Simulation summary

PBEsol gives the band of the Si-H stretch of SiH3 bonded to O (the lower in wavenumber of 2 such; one mode per cell) at the reacting site before the step O-SiH3* + H2O → O-SiH2(OH)* + H2 (earlier: SiH3(NiPr2) binds at O-H and loses NiPr2 as HNiPr2) on (101)-oriented alpha-cristobalite SiO2 with 4.9 Q3 Si-OH surface sites per nm² (1.6 nm² cell) (remark: such values missed their lab check in r2SCAN+rVV10) a wave number (harmonic) of 2093 cm-1.
r2SCAN+rVV10 predicts that the band of the O-H stretch of hydrogen-bonded OH bonded to two Hf (2 modes per cell) at the reacting site before the step OH* + EtSH → SEt* + H2O on hydroxylated (-111) face of monoclinic-phase HfO2 with singly coordinated OH at 2.3 nm⁻² and bridging OH at 2.3 nm⁻² (1.3 nm² cell) (remark: such values missed their lab check in r2SCAN+rVV10) has an intensity-weighted mean harmonic frequency of 3110 cm-1 and a harmonic band position after H → D exchange of 2269 cm-1.